DFT results

ion-pair process e⁻ + GaCl2(NSi2H6)(g) → GaCl2⁻(g) + NSi2H6⁺(g, rearranged) + e⁻ by CCSD(T)//ωB97X-D3(BJ) (remark: not checked against measurements) → 0 K thermochemical threshold energy 6.76 eV
dissociative (e,2e) reaction of gas-phase GaCl(NH2)2 leading to neutral Ga(NH2)2 and the Cl⁺ ion by ωB97M-V//ωB97X-D3(BJ) (remark: not checked against measurements) → 0 K thermochemical threshold energy 17.57 eV
gas-phase ion-pair formation e⁻ + SeMe(NHMe) → SeMe⁻ + NHMe⁺ (rearranged) + e⁻ by B2GP-PLYP-D3(BJ)//ωB97X-D3(BJ) (remark: not checked against measurements) → 0 K thermochemical threshold energy 6.49 eV
gas-phase dissociative electron attachment e⁻ + Rh(EtCp)(C2H4) → Rh(C2H4)⁻ + EtCp by B2GP-PLYP-D3(BJ)//ωB97X-D3(BJ) (remark: not checked against measurements) → 0 K thermochemical threshold energy 3.30 eV
electron-attachment-induced cleavage of vapor-phase RuCl2Br into neutral RuClBr and the atomic chlorine anion by B2GP-PLYP-D3(BJ)//ωB97X-D3(BJ) (remark: not checked against measurements) → 0 K thermochemical threshold energy -0.98 eV
gas-phase dissociative ionization e⁻ + TaEtCl2 → TaCl2 + C2H5⁺ + 2 e⁻ by r²SCAN-D4//ωB97X-D3(BJ) (remark: not checked against measurements; a ground state's spin is unsure) → 0 K thermochemical threshold energy 11.03 eV
gas-phase dissociative electron attachment e⁻ + GaH(OtBu) → Ga(OtBu) + H⁻ by r²SCAN-D4//ωB97X-D3(BJ) (remark: not checked against measurements) → 0 K thermochemical threshold energy 0.53 eV
gas-phase electron-impact dissociative ionization e + TiCl(NH2)2 → TiCl(NH2)⁺ + NH2 + 2e by ωB97M-V//ωB97X-D3(BJ) (remark: not checked against measurements) → 0 K thermochemical threshold energy 11.15 eV
gas-phase ion-pair formation e⁻ + Co(EtCp)2 → Co(EtCp)⁺ + EtCp⁻ + e⁻ by ωB97M-V//ωB97X-D3(BJ) (remark: not checked against measurements) → 0 K thermochemical threshold energy 8.48 eV
gas-phase dissociative ionization e⁻ + InCl3(thf) → InCl3 + THF⁺ + 2 e⁻, thf: tetrahydrofuran by r²SCAN-D4//ωB97X-D3(BJ) (remark: not checked against measurements) → 0 K thermochemical threshold energy 10.09 eV
reaction VO2Cl(g) + e⁻ → VO2⁺(g) + Cl⁻(g) + e⁻ by B2GP-PLYP-D3(BJ)//ωB97X-D3(BJ) (remark: not checked against measurements) → 0 K thermochemical threshold energy 9.09 eV
dissociative (e,2e) reaction of gas-phase MoI5 leading to neutral MoI4 and the I⁺ ion by PBE0-D3(BJ)//ωB97X-D3(BJ) (remark: not checked against measurements; includes a large, rough spin-orbit shift) → 0 K thermochemical threshold energy 11.10 eV
gas-phase DI channel e⁻ + GeHF2Cl → 2e⁻ + GeF2Cl⁺ + H by PBE0-D3(BJ)//ωB97X-D3(BJ) (remark: not checked against measurements) → 0 K thermochemical threshold energy 12.81 eV
Sb⁺ + O⁻ ion-pair channel in gas-phase electron–SbO collisions by CCSD(T)//ωB97X-D3(BJ) (remark: not checked against measurements; an atom's spin-orbit lowering may be too small) → 0 K thermochemical threshold energy 11.46 eV
the gas-phase dissociative electron attachment e⁻ + Co(CO)(NO)(N2) → Co(CO)(N2) + NO⁻ by r²SCAN-D4//ωB97X-D3(BJ) (remark: not checked against measurements; the double hybrid and the other functionals disagree) → 0 K thermochemical threshold energy 1.91 eV
gas-phase ion-pair formation e⁻ + Co(CO)(NO)(NCMe) → Co(NO)(NCMe)⁻ + CO⁺ + e⁻, NCMe: acetonitrile by B2GP-PLYP-D3(BJ)//ωB97X-D3(BJ) (remark: not checked against measurements) → 0 K thermochemical threshold energy 14.51 eV
gas-phase DI channel e⁻ + ZnCl(NSi2H6) → 2e⁻ + Zn(NSi2H6)⁺ + Cl by ωB97M-V//ωB97X-D3(BJ) (remark: not checked against measurements) → 0 K thermochemical threshold energy 12.68 eV
gas-phase electron-impact dissociative ionization e + IrCl(PF3) → IrCl⁺ + PF3 + 2e by ωB97M-V//ωB97X-D3(BJ) (remark: not checked against measurements) → 0 K thermochemical threshold energy 11.27 eV
dissociative electron attachment to gas-phase MnOBr yielding MnO⁻ + Br by B2GP-PLYP-D3(BJ)//ωB97X-D3(BJ) (remark: not checked against measurements; spin-contaminated) → 0 K thermochemical threshold energy 1.83 eV
dissociative (e,2e) reaction of gas-phase MoI4 leading to neutral MoI3 and the I⁺ ion by CCSD(T)//ωB97X-D3(BJ) (remark: not checked against measurements; includes a large, rough spin-orbit shift) → 0 K thermochemical threshold energy 12.49 eV
gas-phase ion-pair formation e⁻ + Rh(EtCp)(C2H4) → Rh(EtCp)⁻ + C2H4⁺ + e⁻ by PBE0-D3(BJ)//ωB97X-D3(BJ) (remark: not checked against measurements) → 0 K thermochemical threshold energy 11.53 eV
gas-phase dissociative ionization e⁻ + GeMe3(iPr) → GeMe3 + iPr⁺ + 2 e⁻ by ωB97M-V//ωB97X-D3(BJ) (remark: not checked against measurements) → 0 K thermochemical threshold energy 10.38 eV
the gas-phase dissociative electron attachment e⁻ + CH3CF2 → CH3CF + F⁻, parent molecule: 1,1-difluoroethyl radical by r²SCAN-D4//ωB97X-D3(BJ) (remark: not checked against measurements) → 0 K thermochemical threshold energy 1.70 eV
gas-phase dissociative electron attachment e⁻ + ZnMe(OiPr) → Zn(OiPr) + CH3⁻ by ωB97M-V//ωB97X-D3(BJ) (remark: not checked against measurements) → 0 K thermochemical threshold energy 3.19 eV